Simulation summary

* rhombohedral TlPb₂BiAsF₅ in R3m, No. 160, no spin: rev-vdW-DF2 ΔEf -1.8 eV per atom
* orthorhombic Y₄Ni₃ZrO₁₄ in Pmna, No. 53: r²SCAN+U crystal density 5.64 g/cm3, signed distance to the hull of all other phases (positive above) 79 meV atom⁻¹
* monoclinic BeZn₈As₆ in P2₁, No. 4, temperature: 300: Boltzmann equation in PET-MAD, on a structure that the potential relaxed and DFT didn't wave-like tunneling fraction of κL at 300 K from the Boltzmann transport equation with a machine learning potential 25.18 %, proportion of heat-carrying phonon scattering due to 4-phonon interactions at 300 K (Peierls-Boltzmann equation, machine-learning force field) 9.9 %, phonon MFP at 50% of cumulative κL at 300 K from the Boltzmann transport equation with an MLIP 28.4 nm, κL along a at 300 K (MLIP, BTE) 1.26 W/(m K), κ_lat along the b axis at 300 K from the phonon Boltzmann equation with a machine-learned potential 1.44 W/(m K), lattice thermal conductivity along the c axis at 300 K (BTE, MLIP) 1.30 W/(m K)
* rhombohedral Sc₂GeSe₄ in R3̄m, No. 166, gap: G0W0, wavelength: 365, period: 100, width: 30, height: 150: r²SCAN+rVV10 with the gap of G0W0 from r²SCAN, with independent particles film n at 365 nm 4.69, optical constant k of the film at 365 nm 1.63
* monoclinic V₂W₃O₁₄ in P2₁/c, No. 14: r²SCAN+U crystal density 5.48 g/cm3, signed distance to the hull of all other phases (positive above) 23 meV atom⁻¹
* cubic Hf₃ON₃ in I4̄3m, No. 217: DFT (r2SCAN) K0 155 GPa
* tetragonal calcium metavanadate in I4mm, No. 107: hybrid DFT (HSE06) volume per atom 13 Å^3/atom
* cubic calcium indium oxide in Fd3̄m, No. 227: DFT (r2SCAN) total magnetic moment per atom 0.0 Bohr magnetons per atom
* trigonal LiYMg₈ in P3m1, No. 156: DFT (r2SCAN) (remark: the magnetic order is undecided) largest atomic magnetic moment 0.10 μB, saturation magnetization 0.01 T, magnitude of the spin polarization at the Fermi level 1 %
* hexagonal CaBeGe in P6̄m2, No. 187: DFT (PBEsol) calculated electronic band gap 0.0 eV
* (112̄1) trigonal InSnTaO₆ surface in P321, No. 150: DFT (r2SCAN) surface formation energy 1.2 J/m^2
* trigonal WMo₂O₆ in P3̄1m, No. 162: r²SCANh total magnetic moment per atom 0.0 Bohr magnetons per atom
* monoclinic AgSi₂P₃ in Cc, No. 9, temperature: 600, bands: hse06, carriers: electrons, doping: 19: AMSET without the carriers' screening of phonons (r²SCAN's bands fitted to HSE06's, with spin-orbit coupling) Fröhlich scattering rate for electrons in the pristine material at 600 K 19.7 per ps, S (AMSET, ne = 10¹⁹ cm⁻³, T = 600 K) -349 μV/K
* orthorhombic MnScGaS₄ in Pnma, No. 62: hybrid DFT (HSE06) calculated Eg^dir 2.54 eV
* (310) cubic Ni₃GaB surface in Pm3̄m, No. 221, no spin: DFT (r2SCAN) surface formation energy 1.5 J/m^2
* tetragonal LuZrCdTl₅ in P4/mmm, No. 123, spin-orbit: if heavy: Eliashberg theory (on r²SCAN's linear response, with PBEsol's spin-orbit correction) coherence length ξ of the defect-free superconductor from r2SCAN, with any correction for spin-orbit interaction 473 nm, λep⟨(ħω)²⟩ 51 meV²